First-principles data

* SiGe:P (F-43m, N_P = 2.2×10²⁰ cm⁻³, 0.926% of Si sites), chemically ordered alloy, periodic neutral impurities, r2SCAN lattice of the undoped host, spin-orbit coupling neglected: TASK on r2SCAN geometries (remark: the same calculation in HSE06 missed its lab check) rigid-band electron optical effective mass of the undoped host at equal carrier density 0.306 m_e, unscreened free-carrier plasma energy from rigid filling of the undoped host's conduction bands to the same electron concentration 0.988 eV
* hexagonal 2H-WSe2 (P63/mmc) with W sites 2% occupied by V (3.2×10²⁰ dopants/cm³), bulk layered material, ordered neutral dopants, lattice constants fixed at pristine r2SCAN+rVV10 values, SOC neglected: TASK on r2SCAN+rVV10 geometries (remark: the same calculation in HSE06 missed its lab check) Drude effective mass for an equal density of holes in the rigid bands of the undoped host 0.819 m_e, bare plasma energy for the same number of holes in the rigid bands of the undoped host 0.737 eV
* 2H-WSe2 (P63/mmc) with As on 1.56% of the Se sites (5.0×10²⁰ cm⁻³), bulk layered crystal, periodic array of neutral dopants, at the undoped r2SCAN+rVV10 lattice, no spin-orbit coupling: r2SCAN on r2SCAN+rVV10 geometries (remark: the same calculation in HSE06 missed its lab check; the sampled k-points may miss some valleys) m*_opt (undoped host + jellium, same hole concentration) 0.889 m_e, unscreened plasma energy of the pristine host with as many holes and a uniform compensating background charge 0.884 eV
* hexagonal 2H-MoS2 (P63/mmc) with Mo sites 4.17% occupied by V (7.7×10²⁰ dopants/cm³), bulk layered material, ordered neutral dopants, lattice constants fixed at pristine r2SCAN+rVV10 values, SOC neglected: TASK on r2SCAN+rVV10 geometries (remark: the same calculation in HSE06 missed its lab check) m*_opt (undoped host + jellium, same hole concentration) 0.824 m_e, unscreened plasma energy of the pristine host with as many holes and a uniform compensating background charge 1.13 eV
* arsenic-doped Si3Ge (P-4m2) with [As_Ge] = 1.5×10²¹ cm⁻³ (12.5% of that sublattice), chemically ordered alloy, periodic neutral impurities, r2SCAN lattice of the undoped host, spin-orbit coupling neglected: LAK on r2SCAN geometries (remark: the same calculation in HSE06 missed its lab check) rigid-band electron optical effective mass of the undoped host at equal carrier density 0.473 m_e, unscreened free-carrier plasma energy from rigid filling of the undoped host's conduction bands to the same electron concentration 2.10 eV
* 7.6×10²⁰ cm⁻³ Sb-doped SiC (polytype 3C, F-43m, Si-site dopant fraction 1.56%), periodic charge-neutral doping, pristine r2SCAN lattice constants, SOC not included: HSE06 on r2SCAN geometries (remark: this method missed its lab check) rigid-band electron optical effective mass of the undoped host at equal carrier density 0.335 m_e, unscreened free-carrier plasma energy from rigid filling of the undoped host's conduction bands to the same electron concentration 1.76 eV
* B-doped 4H-SiC (P6₃mc, 1.0×10²¹ cm⁻³, 2.08% of C sites substituted), neutral dopants periodically arranged on quasi-cubic sites (4 Si neighbors, symmetry 3m), undoped lattice constants from r2SCAN, SOC omitted: LAK on r2SCAN geometries (remark: the same calculation in HSE06 missed its lab check; another form is close in energy, and other methods may prefer it) Drude effective mass for an equal density of holes in the rigid bands of the undoped host 1.07 m_e, bare plasma energy for the same number of holes in the rigid bands of the undoped host 1.14 eV
* 2H-MoSe2 (P63/mmc) with Ta on 4.17% of the Mo sites (6.7×10²⁰ cm⁻³), bulk layered crystal, periodic array of neutral dopants, at the undoped r2SCAN+rVV10 lattice, no spin-orbit coupling: LAK on r2SCAN+rVV10 geometries (remark: the same calculation in HSE06 missed its lab check) Drude effective mass for an equal density of holes in the rigid bands of the undoped host 0.992 m_e, bare plasma energy for the same number of holes in the rigid bands of the undoped host 0.967 eV
* 3C polytype of SiC (F-43m) with arsenic substituting for 3.12% of the carbon at a dopant density of 1.5×10²¹ cm⁻³, periodic charge-neutral doping, pristine r2SCAN lattice constants, SOC not included: HSE06 on r2SCAN geometries (remark: this method missed its lab check) rigid-band electron optical effective mass of the undoped host at equal carrier density 0.362 m_e, unscreened free-carrier plasma energy from rigid filling of the undoped host's conduction bands to the same electron concentration 2.40 eV
* F-43m SiGe with [Bi_Si] = 1.5×10²¹ cm⁻³ (6.25% of Si sites), chemically ordered alloy, periodic neutral impurities, r2SCAN lattice of the undoped host, spin-orbit coupling neglected: HSE06 on r2SCAN geometries (remark: this method missed its lab check; the sampled k-points may miss some valleys) conductivity effective mass of the undoped host with an equal electron concentration in jellium 0.374 m_e, bare plasma frequency ωp of the dopant-free host with equally many electrons in jellium 2.32 eV
* Sb-doped Si3Ge (P-4m2, 0.694% of Si sites substituted, 2.5×10²⁰ cm⁻³), ordered alloy, periodic array of neutral dopants, site beside 2 Si and 2 Ge, at the undoped r2SCAN lattice, site symmetry mm2, no spin-orbit coupling: r²SCAN (remark: the same calculation in HSE06 missed its lab check; another form is close in energy, and other methods may prefer it; the sampled k-points may miss some valleys) conductivity effective mass of the undoped host with an equal electron concentration in jellium 0.436 m_e, bare plasma frequency ωp of the dopant-free host with equally many electrons in jellium 0.892 eV
* 2H-WS2 (P63/mmc) with N on 1.56% of the S sites (5.7×10²⁰ cm⁻³), bulk layered crystal, periodic array of neutral dopants, at the undoped r2SCAN+rVV10 lattice, no spin-orbit coupling: TASK on r2SCAN+rVV10 geometries (remark: the same calculation in HSE06 missed its lab check) Drude effective mass for an equal density of holes in the rigid bands of the undoped host 0.740 m_e, bare plasma energy for the same number of holes in the rigid bands of the undoped host 1.04 eV
* hexagonal 2H-WS2 (P63/mmc) with W sites 3.12% occupied by Ta (5.7×10²⁰ dopants/cm³), bulk layered material, ordered neutral dopants, lattice constants fixed at pristine r2SCAN+rVV10 values, SOC neglected: LAK on r2SCAN+rVV10 geometries (remark: the same calculation in HSE06 missed its lab check) Drude effective mass for an equal density of holes in the rigid bands of the undoped host 0.744 m_e, bare plasma energy for the same number of holes in the rigid bands of the undoped host 1.03 eV
* 3C polytype of SiC (F-43m) with antimony substituting for 3.7% of the silicon at a dopant density of 1.8×10²¹ cm⁻³, periodic charge-neutral doping, pristine r2SCAN lattice constants, SOC not included: TASK on r2SCAN geometries (remark: the same calculation in HSE06 missed its lab check) rigid-band electron optical effective mass of the undoped host at equal carrier density 0.356 m_e, unscreened free-carrier plasma energy from rigid filling of the undoped host's conduction bands to the same electron concentration 2.63 eV
* F-43m SiGe with [B_Ge] = 1.5×10²¹ cm⁻³ (6.25% of Ge sites), chemically ordered alloy, periodic neutral impurities, r2SCAN lattice of the undoped host, spin-orbit coupling neglected: TASK on r2SCAN geometries (remark: the same calculation in HSE06 missed its lab check) Drude effective mass for an equal density of holes in the rigid bands of the undoped host 0.321 m_e, bare plasma energy for the same number of holes in the rigid bands of the undoped host 2.51 eV
* Sb-doped Si3Ge (P-4m2, 2.08% of Si sites substituted, 7.5×10²⁰ cm⁻³), ordered alloy, periodic array of neutral dopants, site beside 2 Si and 2 Ge, at the undoped r2SCAN lattice, site symmetry mm2, no spin-orbit coupling: TASK on r2SCAN geometries (remark: the same calculation in HSE06 missed its lab check; another form is close in energy, and other methods may prefer it; the sampled k-points may miss some valleys) conductivity effective mass of the undoped host with an equal electron concentration in jellium 0.432 m_e, bare plasma frequency ωp of the dopant-free host with equally many electrons in jellium 1.55 eV